First-principles data

Co3LiGa2 in P4/mmm
functional: r²SCAN+rVV10
near-Fermi-level density of states (DOS, window half-width ≈ 0.4 eV): 0.667 states/eV per atom
spin polarization near EF: -39.67 %
highest spin moment of any atom: 1.453 μ_B